{"compound": "In4Br3Cl", "system": "sheet", "method": "PBEsol", "remark": "doubtful: the cell and its end members may not have kept one structure", "mixing enthalpy ΔH_mix with respect to InCl and InBr in the same 2D structure [meV per atom]": 5.154}